First-principles data

| Compound | Space group | Method | Remark | Result |
|---|---|---|---|---|
| Mo2AuC | R-3m | MACE-MPA-0 (machine-learned potential) | - | lowest optical phonon frequency at Γ (imaginary shown as negative) 63.63 cm⁻¹ |
| LaYSeTe | R3m | PBEsol | - | lowest optical phonon frequency at Γ (imaginary shown as negative) 112.9 cm⁻¹; phonon contribution to the basal-plane electrical resistivity at room temperature 27.80 μΩ cm; phonon-limited resistivity along the c axis at room temperature 80.82 μΩ cm; λe-ph 0.276; electronic mean free path ℓ at room temperature 7.338 nm |
| In4Te3S | Pm | r2SCAN | doubtful: it relaxed to a cell whose proportions differ from the given one's by over 8% | harmonic mean of the directional hole effective masses 0.793 m₀; Hill-averaged shear modulus GH 15.14 GPa; Young's modulus (Voigt–Reuss–Hill average) 36.64 GPa; frequency of the highest optical mode at Γ in the computed cell 283.7 cm⁻¹; E_mix (ref. InS and InTe, both Pnnm) 24.39 meV per atom; Poisson's ratio (Voigt–Reuss–Hill average) 0.210 |
| BaRaCaSeO6 | F-43m | r2SCAN+D3(BJ) | - | lowest optical phonon frequency at Γ (imaginary shown as negative) 110.6 cm⁻¹; ε∞ (isotropic average) 3.901; isotropically averaged refractive index n(λ → ∞) 1.975; signed birefringence (nε − nω) 0.000 |